First-principles data

Au2Sr3Ge2 in #12 by r2SCAN => smallest interatomic separation 2.554 angstrom
CuPdHf2(1 1 0) surface in #123, 9.2 Å thick layer by PBEsol+DMFT => long-time d-shell moment in the paramagnet (maximum over sites) 0.028 Bohr magnetons, largest instantaneous d-shell magnetic moment 0.846 Bohr magnetons, mass enhancement m*/m 1.004